Calculated properties

Calculations on a C atom (in a molecule with no bond to the surface; bonded to H, 2 C and Pt; one of 4 alike) of intact adsorbed Pt(MeCp)Me3 on clean (110) surface of NiAl (adsorbed at an areal density of 1.08/nm²) with PBEsol ΔSCF on r²SCAN+rVV10 geometries (remark: not checked against measurements) yield a core-level C 1s binding-energy shift (relative to C bonded to H, 2 C and Pt in gaseous Pt(MeCp)Me3, a mean over 4 such atoms, after adding the adsorbate-free surface's work function) of -0.79 eV.
Calculations on Rh diffusing by the vacancy mechanism in TiB$_{2}$ (space group P6/mmm) (on the Ti sublattice, in a pair with one Ti vacancy) with r2SCAN meta-GGA yield a Bader atomic charge of rhodium in the transition-state configuration of -0.09 e, a transition-state rhodium magnetic moment of 0 μB, a transition-state relaxation volume of 5.1 Å³, a shortest Rh-B interatomic distance at the saddle point of 2.25 Å and a shortest Rh-Ti interatomic distance at the saddle point of 2.61 Å.
Calculations on Ca segregant at the N-terminated Cu(111)/TiN(111) coincidence interface (one solute atom per 0.66 nm², with TiN strained -2.4% and -2.4% to fit a 4:3 surface-cell match at 30° rotation) with r2SCAN meta-GGA (remark: not checked against measurements; an idealized interface, with no sites tried inside the TiN; may depend strongly on the coverage; the two sides sheared, so it depends on the coverage) yield a free-surface segregation energy, solute on the TiN fracture surface, referenced to a substitutional site in bulk copper (negative if bound) of -5.84 eV.
With binary-encounter-Bethe (BEB) theory on G0W0 levels//ωB97X-D3(BJ), we obtain for gaseous AlCl2(NEt2) (name: dichloro(diethylamido)aluminium) (remark: not checked against measurements) a total EI cross section (70 eV) of 23.3 Å², a total EI cross section (100 eV) of 22.5 Å², a total EI cross section (200 eV) of 17.5 Å², a total EI cross section (500 eV) of 10.1 Å² and a total EI cross section (1000 eV) of 6.06 Å².
Calculations on La/W co-substituted rutile TiO$_{2}$ (2 La and 1 W per 16 f.u., each replacing one Ti) (lowest in energy of the arrangements tried, relaxed to σ$_{ij}$ = 0, P1 space group, indexed on the ideal rutile cell with a ≤ b) with PBEsol on r²SCAN+rVV10 geometries (remark: not checked against measurements; the rutile cell is partly reconstructed; the rutile cell can't hold a distortion that may lower it) yield an average Born effective charge of Ti along the a axis of 5.58 e, an avg. Ti Born effective charge (BEC, bb component) of 5.59 e, a site-averaged BEC of Ti along c of 6.28 e, an average Born effective charge of W along the a axis of 7.14 e, an avg. W Born effective charge (BEC, bb component) of 6.85 e and a site-averaged BEC of W along c of 7.42 e.
Calculations on the aqueous conversion of [Sc(NH2O)(H2O)5]²⁺ (pentagonal bipyramidal, singlet, ligand bound by 1 O on N and 1 amine N) to [Sc(NH2O)(H2O)6]²⁺ (dodecahedral, singlet, ligand bound by 1 O on N and 1 amine N) (balanced by liquid water; ligand, in any protonation state: hydroxylamine) with ωB97M-V/SMD//B3LYP-D4 with 12 explicit outer waters and a learned potential's vibrations (remark: not checked against measurements; unsure by about 10 kJ/mol) yield a standard Gibbs free energy change at 25 °C of 7.0 kJ/mol.
Calculations on an O atom (bonded to C, and to Si of the surface) of intact adsorbed HCOOH on bare (0001) face of beta-Si$_{3}$N$_{4}$ (adsorbed at an areal density of 0.67/nm²) with HSE06 ΔSCF on r²SCAN+rVV10 geometries (remark: its lab check passed, but had no case like this; the surface is metastable, as it has a lower form; at best metastable, as a reacted form is lower) yield a BE(O 1s) relative to E$_{vac}$ of the surface prior to adsorption (single-line experimental calibration) of 537.43 eV.
Calculations on As on Ga's site in zinc-blende GaP (space group F-43m) (net spin 0 μB at charge +2 and 1 μB at charge +1) with HISS (remark: the same atoms are lower as another defect; such values missed their lab check) yield a classical (Franck-Condon) emission energy for radiative electron capture at charge +2 of 1.22 eV, a vertical optical ionization energy, electron to the conduction band, initial charge state +1 of 1.76 eV, a vertical optical emission energy, defect to valence band, charge +1 before capture of 0.78 eV and a vertical excitation energy from the VBM to the defect level, initial charge state +2 of 1.32 eV.
With r2SCAN meta-GGA, we obtain for Pt interstitial in a-Si$_{2}$N$_{2}$O (lowest-energy site per supercell, averaged over supercells) (remark: not checked against measurements; a learned potential made the glass; the guest binds to a flaw of the glass in some cells; inside a band) a (+/2+) defect level above the top of the valence band of -0.24 eV.
Calculations on Rh in place of one Si atom in the top plane of the Si-terminated IrSi(011) surface (axes b < a < c) with r²SCAN+rVV10 on rescaled rev-vdW-DF2 geometries (remark: the same calculation in rev-vdW-DF2 missed its lab check on pure metals) yield a Rh_Si defect formation energy with chemical potentials from solid Rh and solid Si of 2.34 eV.
Calculations on (Mg, W)-codoped GaN in the rocksalt structure (37.5% and 12.5% of cation sites, respectively) (zero external stress, random alloy modelled by one Ga$_{24}$Mg$_{18}$W$_{6}$N$_{48}$ SQS) with r2SCAN meta-GGA (remark: not checked against measurements) yield a unit-cell edge length a of 4.304 Å.
With rev-vdW-DF2, we obtain for Al(dmap)Cl2 adsorbed on Al/Cu-terminated η2-CuAl(001) (axes b < c < a) (dmap: 1-dimethylamino-2-propoxide) a shortest interfacial Al–Cu bond, adsorbate Al to surface Cu of 2.53 Å, a shortest bond from adsorbate Al to surface Al of 2.86 Å, a shortest interfacial O–Al bond, adsorbate O to surface Al of 1.86 Å, a shortest interfacial Cl–Al bond, adsorbate Cl to surface Al of 2.38 Å, a maximum C–C bond distance in the adsorbate of 1.53 Å and an Al–O bond distance in the adsorbate of 1.88 Å.
Calculations on Mg on Ta's site in amorphous Ta40W35Si25 (mean over sites) with r2SCAN meta-GGA (remark: a learned potential made the glass) yield a Bader partial charge of magnesium of 1.59 e, a V$_{B}$(Mg) of 5.0 Å³, a magnetic moment per Mg atom of 0 μB and a distance between Mg and the closest atom of 2.55 Å.
With harmonic transition-state theory on rev-vdW-DF2, we obtain for the reaction PF2* → PF* + F* on Rh(100) (remark: this method missed its lab check on barriers) a log₁₀ of the forward rate constant k$_{f}$ (s⁻¹) at 200 °C of 8.2, a log₁₀ of the forward rate constant k$_{f}$ (s⁻¹) at 300 °C of 9.0, a log₁₀ of the forward rate constant k$_{f}$ (s⁻¹) at 400 °C of 9.5 and a lg(k$_{rev}$/s⁻¹) at 300 °C, site-normalised, unit coverages of 3.7.
With r2SCAN meta-GGA, we obtain for an O atom (bonded to 2 Ga and 1 Zn; 2.46 Å from the defect) at interstitial H (charge -1; as H on metal; nearest metals Zn at 1.6 Å, Ga at 1.7 Å, Zn at 3.0 Å, Ga at 3.2 Å and In at 3.3 Å) in melt-quenched amorphous InGaZnO$_{4}$ (quench rate 3 K/ps) (remark: not checked against measurements; a learned potential made the glass; usually not the lowest form at this charge; without the cell's charged background, about 0.2 eV higher per unit of positive charge; with the core hole its sign may differ) an O 1s XPS binding energy shift (initial-state approximation) referenced to the mean of all O sites in the defect-free film of -0.20 eV and an initial-state contribution to the O 1s binding energy shift, referenced to the same atom with no defect present of -0.24 eV.
Calculations on an F atom (bonded to Mo; F-Mo 1.80 Å; one of 2 alike) of intact adsorbed MoF6 on HfO$_{2}$(001) (monoclinic, fluorinated, bridging F: 7.6 nm⁻²) (adsorbed at an areal density of 0.95/nm²) with r²SCAN+rVV10 (remark: one of several forms of this termination; the surface is metastable, as it has a lower form; partly dissociated, with a bond stretched by over 18%; at best metastable, as a reacted form is lower) yield a height above the topmost non-hydrogen atom of the adsorbate-free surface of 2.4 Å.